Calculated properties

Ba$_{3}$Lu$_{2}$O$_{6}$ (space group #139) / an optimally tuned hybrid (PBE-based, with a spin-orbit correction) / calculated band gap indirectness (E$_{dir}$ − E$_{g}$) from the optimally tuned hybrid: 0.00 eV